Formula & Space group & System & Functional & Remark & Result \\
\hline
α-aluminum(III) oxide & No. 167 & yttrium–yttrium complex (Y$_{Al}$–Y$_{Al}$), charge 0 & r²SCAN & - & Bader charge of Al (one atom 4.3 Å from the defect's centre) 2.51 e \\
clean m-HfO$_2$(001) & - & Al atom (bonded to 2 C and Cl, and to O of the surface) of intact adsorbed AlMe2Cl, coverage 0.95 per nm² & r²SCAN on r²SCAN+rVV10 geometries & the surface is metastable, as it has a lower form; a bond of the surface opens & Bader charge of Al (ground state) 2.33 e; Bader charge of Al (with the core hole, counting its charge) 2.45 e; adsorbate's gain of Bader electrons with the core hole (which overstates the charge transfer) 0.21 \\
wurtzite aluminium nitride & No. 186 & vacancy–lithium complex (V$_{N}$–Li$_{Al}$), charge -1 & r²SCAN & the vacancy's electrons may be shared out unevenly & Bader charge of Al (mean over 2 atoms 2.4 Å from the defect's centre, the lower in value of 2 sorts there) 1.83 e; Bader charge of Al (one atom 2.4 Å from the defect's centre, the higher in value of 2 sorts there) 1.93 e; Bader charge of N (mean over 3 atoms 2.5 Å from the defect's centre) -2.35 e; Bader charge of N (one atom 2.9 Å from the defect's centre) -2.40 e; Bader charge of Al (mean over 4 atoms 3.2 Å from the defect's centre) 2.40 e; Bader charge of N (mean over 2 atoms 3.2 Å from the defect's centre) -2.40 e \\
moly disilicide & No. 139 & (001) cleavage with Al replacing Si atoms at the fracture plane, C11b structure, 2.44 Al per nm² or 1 per 4 primitive cells of the plane, neutral cell, cut between atomic planes 1.33 Å apart, with Si outermost on both sides, with Al on the relaxed surface after cleaving & r²SCAN & - & Bader charge of Al 1.12 e; shortest Al-Si distance 2.576 Å; height of Al above the outermost host atom 0.03 Å \\
h-boron nitride & - & carbon–aluminum complex (C$_{N}$–Al$_{B}$), at the measured lattice, charge +1, atom: Al with 3 N at 1.78 to 1.98 Å and 1 C at 1.91 Å, part of the defect & r²SCAN & - & Bader charge of Al (ground state) 2.37 e \\
α-cristobalite SiO$_2$(101) slab with single (Q3) silanols at a coverage of 4.9 nm⁻² & - & Al atom (in a molecule with no bond to the surface; bonded to 3 H and N) of intact adsorbed AlH3(NMe3), coverage 0.61 per nm² & r²SCAN on r²SCAN+rVV10 geometries & - & Bader charge of Al (ground state) 2.23 e; Bader charge of Al (with the core hole, counting its charge) 2.24 e; adsorbate's gain of Bader electrons with the core hole (which overstates the charge transfer) 0.10 \\
nickel disilicide & No. 225 & aluminum at the nickel position (Al$_{Ni}$) & r²SCAN & - & Bader charge of Al 2.19 e; magnetic moment of Al 0 μB; relaxation volume 13.0 Å³; shortest Al-Si distance 2.47 Å \\
cubic scandium sesquioxide & No. 206 & vacancy–aluminum complex (V$_{O}$–Al$_{Sc}$), charge 0, on the Sc site with 6 O at 2.12 Å, atom: Al with 5 O at 1.90 to 1.97 Å, part of the defect & r²SCAN & the vacancy's electrons may be shared out unevenly & Bader charge of Al (ground state) 2.29 e \\